First-principles data

At the SCAN+rVV10 level, YZr₂Ga (Cmcm) shows a theoretical band gap of 0.0 eV.
At the MS-B86bl level, Sb₂OSSe (C2/m) shows a theoretical band gap of 1.0 eV.
According to PBEsol+SOC, GdNi₄In (F4̄3m) has a theoretical band gap of 0.0 eV.
According to HSE06, HfZrSe₂H₄ (Pm) has a theoretical band gap of 1.0 eV.
According to rVV10, an isolated sheet of InGeTe₃ (P3̄1m) (2L) has a theoretical band gap of 0.4 eV.
According to HSE06, Sc₃Pd₇ (C2/m) has a theoretical band gap of 0.0 eV.
At the PBEsol level, CsKPdH₆ (F4̄3m) shows a theoretical band gap of 3.4 eV.
According to r2SCAN+D3(BJ)-ATM, AgCu₄Al₂ (I4/mmm) has a theoretical band gap of 0.0 eV.